Ni (space group Fm$\bar{3}$m), ε$_{biax}$ = +0.75% in the (001) plane by DFT-r2SCAN -> net magnetization 0.72 μB/atom; vs observed: unstrained Ni (Fm-3m): saturation moment per atom = 0.6 μB (bulk)
VSi (space group Cmmm), lattice parameters set to TiSi values by DFT-PBE -> mean NN distance 2.640 Å, average V-site bond length (12 nearest neighbors) 2.752 Å